compound	space group	method	E_form [eV per atom]	experimental value
hexagonal BaCoSiO4	P63, no. 173	r²SCAN+U	-2.72	-
monoclinic Na4CuAuAs2	C2/m, no. 12	r²SCAN	-0.54	-
orthorhombic CeCr2B6	Immm, no. 71	r²SCAN	-0.58	-
trigonal Ca4La2CTe5	P-3m1, no. 164	r²SCAN+rVV10	-1.58	-
tetragonal Mn3FePt5Ga	P4/nmm, no. 129	r²SCAN	-0.66	-
tetragonal Mn3As2	P4/nmm, no. 129	r²SCAN	-0.28	-
KCdBi	P4/nmm	PBE	-0.34	-
ZnTe	F-43m	r²SCAN+rVV10	-0.53	formation enthalpy -30 kcal/mol (298 K)
anti-CdCl2-type Y2C	-	PBE	-0.31	-
tetragonal Ta2NbAu	P42/mmc, no. 131	r²SCAN	-0.09	-
orthorhombic Gd3Ni2	Pnma, no. 62	PBE	-0.28	-
monoclinic K3CoF6	P21/c, no. 14	r²SCAN+U	-2.75	-